{"compound": "half-Heusler PtLuSb", "method": "r2SCAN+rVV10", "formation energy [eV atom⁻¹]": -1.3}
{"compound": "AlAu2Sr", "space_group": "Pnma", "method": "r²SCAN", "formation energy [eV atom⁻¹]": -0.7}
{"compound": "TaKTe2", "space_group": "P63/mmc", "method": "r2SCAN+rVV10", "formation energy [eV atom⁻¹]": -0.7}
{"compound": "Cu2MgHfO4", "space_group": "P2/m", "method": "r2SCAN+U", "formation energy [eV atom⁻¹]": -2.4}
{"compound": "Ga2Se5", "space_group": "I4/m", "method": "r2SCANh", "formation energy [eV atom⁻¹]": -0.5}
{"compound": "ScCuPbTe3", "space_group": "Cmcm", "method": "r2SCAN+rVV10", "formation energy [eV atom⁻¹]": -0.8}
{"compound": "AuAgSiSe3", "space_group": "Cc", "method": "r2SCAN+rVV10", "formation energy [eV atom⁻¹]": -0.3}
{"compound": "Sn2ZnBeAs4", "space_group": "I-4", "method": "r²SCAN", "formation energy [eV atom⁻¹]": -0.3}
{"compound": "PtPdP4", "space_group": "P21/c", "method": "r2SCAN+rVV10", "formation energy [eV atom⁻¹]": -0.6}
{"compound": "cobalt rhodite", "space_group": "P21/m", "method": "r2SCAN+U", "formation energy [eV atom⁻¹]": -0.9}
{"compound": "Bi6Sm5", "space_group": "P4/nmm", "system": "spin-restricted", "method": "r2SCAN+rVV10", "formation energy [eV atom⁻¹]": -1.0}
{"compound": "Mg6Cd2SeS7", "space_group": "P-4m2", "method": "r²SCAN", "formation energy [eV atom⁻¹]": -1.4}